DFT results

Zr4AlC2Bi [P-6m2] by r2SCAN => computed Eg (with SOC) 0.00 eV
Mg2PdAu8 [C2/m] by r2SCAN => real part ε1 of the complex permittivity for 633 nm light -12, imaginary part of the dielectric constant at a wavelength of 633 nm 8.8
Ba6Pt2AuN [R3] by r2SCAN => dNN(Ba–N) 2.79 Å, dNN(Ba–Pt) 3.13 Å, dNN(Ba–Au) 3.33 Å
AgFe(SeO4)2 [C2/m] by r2SCAN+U shifted to the HSE06 gap => refractive index at 589 nm for light polarized at 5° to b 1.97, refractive index n at 30° from [100] (λ = 589 nm) 1.98, index of refraction at 589 nm for light polarized 28° from the c-axis 2.09